DFT results

DFT-HSE06 predicts that SrCaSn2O6 (P4/mmm) has a calculated energy gap of 3.35 eV.